Formula	Method	Remark	Ta-N distance in the transition state (breaking bond) [Å]	Net Bader charge on the adsorbate in the transition state [e]	Zero-point correction to the forward barrier [eV]
reaction TaCp(NH)(CO)* → TaCp(CO)* + NH* on N-terminated ε-TaN(10-11)	rev-vdW-DF2	the saddle has no imaginary mode on a rigid slab; the barrier may be too low, as DFT didn't follow the whole path	2.64	-1.11	-0.03